First-principles data

| Crystal | System | Method | Remark | Result |
|---|---|---|---|---|
| amorphous oxide of In and Ga in the atomic ratio 1:5 | Ga atom (bonded to 5 O at 1.88 to 2.08 Å), defect-free, melt-quenched sample 8 | r2SCAN with semicore states | such values missed their lab check; a learned potential made the glass | quadrupole coupling C_Q of ⁷¹Ga -13.4 MHz |
| Ga2O3 (amorphous) | Ga atom (neighbours O at 1.84, 1.86 and 1.87 Å; H at 1.52 Å; nearest metal Ga at 3.18 Å; 1.52 Å from the defect) at an O vacancy holding two H (charge 0; as two H on metals; the missing O was bonded to 3 Ga; nearest metals Ga at 1.9 Å, Ga at 2.2 Å, Ga at 2.6 Å, Ga at 2.7 Å and Ga at 2.9 Å) | DFT (r2SCAN) | such values missed their lab check; a learned potential made the glass | quadrupole coupling C_Q of ⁷¹Ga -22.4 MHz; field-gradient asymmetry η 0.08 |
| amorphous oxide of Ga and Zn in the atomic ratio 2:1 | Ga atom (neighbours O at 1.83, 1.84, 1.88 and 1.92 Å; nearest metal Ga at 3.09 Å; 2.63 Å from the defect) at an O vacancy (charge +2; the missing O was bonded to 2 Ga and 1 Zn; nearest metals Ga at 2.3 Å, Ga at 2.5 Å, Ga at 2.6 Å, Zn at 3.1 Å and Ga at 3.4 Å) | LAK on r2SCAN geometries | such values missed their lab check; a learned potential made the glass | quadrupole coupling C_Q of ⁷¹Ga -18.7 MHz; field-gradient asymmetry η 0.26 |
| amorphous In-Ga-Zn oxide (In:Ga:Zn = 1:4:1) | Ga atom (bonded to 4 O at 1.83 to 2.01 Å), defect-free, quenched sample 7 | r2SCAN with semicore states | such values missed their lab check; a learned potential made the glass; the sign means little, as η is near 1 | quadrupole coupling C_Q of ⁷¹Ga 28.1 MHz |
| amorphous Ga-Zn oxide (Ga:Zn = 5:1) | Ga atom (bonded to 4 O; 3.74 Å from the defect) at interstitial H (charge -1; as a hydroxyl; nearest metals Ga at 2.4 Å, Zn at 2.5 Å, Zn at 2.5 Å, Ga at 2.6 Å and Ga at 2.7 Å) | LAK on r2SCAN geometries | such values missed their lab check; a learned potential made the glass; metals trap two of the electrons; includes a lasting rearrangement of the glass | quadrupole coupling C_Q of ⁷¹Ga 10.4 MHz |
| amorphous In-Ga oxide (In:Ga = 1:2) | Ga atom (bonded to 4 O; to 6 O without the defect; 2.44 Å from the defect) at an O vacancy holding one H (charge -1; as H on metal; the missing O was bonded to 3 Ga; nearest metals Ga at 1.9 Å, Ga at 2.1 Å, Ga at 2.4 Å, Ga at 2.7 Å and Ga at 3.4 Å) | LAK on r2SCAN geometries | such values missed their lab check; a learned potential made the glass; it may ionize in a larger cell; metals trap two of the electrons, and in HSE06 such forms are almost never as stable as charge +1 | quadrupole coupling C_Q of ⁷¹Ga 24.0 MHz |
| amorphous oxide of In and Ga in the atomic ratio 1:1 | Ga atom (bonded to 5 O; 3.69 Å from the defect) at an O vacancy holding one H (charge +1; as H on metal; the missing O was bonded to 3 Ga; nearest metals Ga at 1.7 Å, Ga at 2.0 Å, Ga at 2.3 Å, Ga at 3.3 Å and In at 3.5 Å) | HSE06 on r2SCAN geometries | such values missed their lab check; a learned potential made the glass | quadrupole coupling C_Q of ⁷¹Ga -25.2 MHz |
| amorphous mixed oxide of indium, gallium and zinc in the atomic proportions 1:2:1 | Ga atom (bonded to 4 O at 1.83 to 1.87 Å), defect-free, melt-quenched sample 8 | LAK on r2SCAN geometries | such values missed their lab check; a learned potential made the glass | quadrupole coupling C_Q of ⁷¹Ga 12.3 MHz |
| amorphous mixed oxide of indium, gallium and zinc in the atomic proportions 2:3:1 | Ga atom (with a share of the trapped electrons; neighbours O at 1.87, 1.88 and 1.97 Å; nearest metal In at 2.67 Å; 1.79 Å from the defect) at an O vacancy holding one H (charge -1; as H on metal; the missing O was bonded to 1 In and 2 Ga; nearest metals In at 1.8 Å, Ga at 1.8 Å, Ga at 2.4 Å, Zn at 2.8 Å and In at 2.9 Å) | DFT (r2SCAN) | such values missed their lab check; a learned potential made the glass; metals trap two of the electrons, and in HSE06 such forms are almost never as stable as charge +1 | quadrupole coupling C_Q of ⁷¹Ga 18.0 MHz; field-gradient asymmetry η 0.40 |
| amorphous oxide of In and Ga in the atomic ratio 2:1 | Ga atom (bonded to 5 O at 1.89 to 2.10 Å), defect-free, melt-quenched sample 3 | r2SCAN with semicore states | such values missed their lab check; a learned potential made the glass | quadrupole coupling C_Q of ⁷¹Ga 26.7 MHz |
| amorphous oxide of Ga and Zn in the atomic ratio 1:1 | Ga atom (with a share of the trapped electrons; neighbours O at 1.86, 1.93 and 2.02 Å; nearest metal Zn at 2.50 Å; 3.48 Å from the defect) at interstitial H (charge -1; as a hydroxyl; nearest metals Zn at 2.4 Å, Zn at 2.4 Å, Zn at 2.6 Å, Zn at 2.7 Å and Zn at 3.2 Å) | LAK on r2SCAN geometries | such values missed their lab check; a learned potential made the glass; metals trap two of the electrons; includes a lasting rearrangement of the glass | quadrupole coupling C_Q of ⁷¹Ga -30.9 MHz; field-gradient asymmetry η 0.64 |
| amorphous oxide of Ga and Zn in the atomic ratio 1:2 | Ga atom (bonded to 4 O at 1.82 to 1.90 Å), defect-free, melt-quenched sample 4 | LAK on r2SCAN geometries | such values missed their lab check; a learned potential made the glass | quadrupole coupling C_Q of ⁷¹Ga 21.3 MHz |